Calculated properties

According to B3LYP-D4/C-PCM, TS1 for H3O⁺ acid hydrolysis of the Si-O bond in SiF3-OSiH3, a SiO2 cluster model, in water (6 further explicit waters, etchant at 1 mol/L, associative path; at this point: Si-O forms) has a Si-O distance (bond to the leaving group) of 1.595 Å, a magnitude of the imaginary frequency of 157 cm-1, a Si-O distance (forming bond) of 2.212 Å and an angle between the forming bond and the bond to the leaving group of 87 degrees. According to r²SCAN+rVV10, one CH4 molecule in a-TiSi2O6 (at one cell's bottleneck, in a ring of 1 Ti, 5 Si and 6 O atoms, centred 1.81 Å from the nearest atom of the undisturbed glass, closest contact H to O 2.07 Å, at the transition state) (remark: a learned potential made the glass) has a harmonic wavenumber of the guest with the glass held still (highest mode) of 3310 cm-1, a harmonic wavenumber of the guest with the glass held still (2nd highest mode) of 3240 cm-1, a harmonic wavenumber of the guest with the glass held still (3rd highest mode) of 3160 cm-1, a harmonic wavenumber of the guest with the glass held still (4th highest mode) of 3040 cm-1, a harmonic wavenumber of the guest with the glass held still (5th highest mode) of 1590 cm-1 and a harmonic wavenumber of the guest with the glass held still (6th highest mode) of 1570 cm-1.